compound & symmetry & case & functional & remark & formation energy relative to the unstrained crystal at -1.5% hydrostatic volume strain, charge -1, Fermi energy at the valence band edge [meV] & formation energy relative to the unstrained crystal at +1.5% hydrostatic volume strain, charge -1, Fermi energy at the valence band edge [meV] & ΔE_form (-2% biaxial strain, (001) plane, q = -1, E_F at VBM) [meV] & ΔE_form (+2% biaxial strain, (001) plane, q = -1, E_F at VBM) [meV] & strain-induced shift in formation energy for the lowest-energy defect orientation, uniaxial stress along [100], -1% strain, q = -1, E_F = E_VBM [meV] & strain-induced shift in formation energy for the lowest-energy defect orientation, uniaxial stress along [100], +1% strain, q = -1, E_F = E_VBM [meV] \\
\hline
β-trisilicon tetranitride & P6₃/m, hexagonal & oxygen–aluminum defect pair (Oᵢ–Al_Si), lowest-energy structure taken separately for each charge & HSE & not checked against measurements & 160 & -162 & 222 & -257 & 4 & -88 \\